fifth transition state in the aqueous cleavage of the W-O bond of WO2(OH)-OWO2OH (a cluster model of WO3) by H2O2 (keeping its O-O bond), 3 further explicit waters, etchant at 1 mol/L, a path on which the metal first binds the new group; at this point: W-O breaks by B3LYP-D4/C-PCM => W-O distance (bond to the leaving group) 3.104 Å, magnitude of the imaginary frequency 68 cm-1
first TS of HF2⁻ cleaving the W–O bond of WO2(OH)–OWO2OH, a WO3 cluster, with NH4⁺ present, in aqueous solution, 3 further explicit waters, etchant at 1 mol/L, its parts already together, a path on which the metal first binds the new group; at this point: W-F forms and H transfer by B3LYP-D4/C-PCM => W-O distance (bond to the leaving group) 1.883 Å, magnitude of the imaginary frequency 79 cm-1, W-F distance (forming bond) 2.899 Å, angle between the forming bond and the bond to the leaving group 70 degrees